* a free-standing (100) film of 2 cation layers cut from cubic (Fm-3m) ZrO2, bare, held to its symmetry: PBEsol on r2SCAN+rVV10 geometries (remark: not checked against measurements) energy of the parent bulk crystal relative to the bulk monoclinic (P21/c) phase 143.3 meV per cation
* Si(100)-(2×1), with one Cl on each dimer atom, etch step Cl2(g) → Cl (held as an anion, near the surface but with no covalent bond to it) + Cl (on the site's own Si and its neighbour Si), with the surface's Si-Si parted (the first reaction of Cl2 near the Si-Si back bond of (*Si)2(*SiCl)SiCl), 1.18 nm² cell: RPBE//r2SCAN+rVV10 (remark: r2SCAN+rVV10 missed its lab check on barriers; another bond may react more easily) activation barrier relative to the adsorbed state 1.18 eV, transition-state energy relative to the separated reactants 1.29 eV, activation energy of the reverse reaction 0.50 eV, overall barrier (largest rise from any state to a later one) 1.29 eV
* amorphous In-Ga-Zn oxide (In:Ga:Zn = 2:1:1), In atom (bonded to 5 O; to 6 O without the defect; 2.43 Å from the defect) at an O vacancy (charge +2; the missing O was bonded to 2 In, 1 Ga and 1 Zn; nearest metals Zn at 2.2 Å, Ga at 2.4 Å, In at 2.4 Å, In at 2.6 Å and Zn at 3.5 Å): HSE06 on r2SCAN geometries (remark: such values missed their lab check, which had only other elements; a learned potential made the glass) quadrupole coupling constant C_Q of ¹¹⁵In 164 MHz
* gas-phase ion-pair formation e⁻ + SnMeI2 → SnMeI⁺ + I⁻ + e⁻: CCSD(T)//ωB97X-D3(BJ) (remark: not checked against measurements) thermochemical threshold at 0 K 6.70 eV